First-principles data

| compound | symmetry | case | functional | result |
|---|---|---|---|---|
| SiZr2 | I4/mcm | (101) surface | RPBE | adsorption energy of atomic hydrogen at the GGA-RPBE level -0.89 eV; adsorption energy of atomic nitrogen at the GGA-RPBE level -2.32 eV; hydrogen adsorption energy minus nitrogen adsorption energy calculated with the RPBE functional 1.432 eV |
| N3SnY4 | P63/mmc | (0001) surface | RPBE | adsorption energy of atomic hydrogen at the GGA-RPBE level -1.28 eV |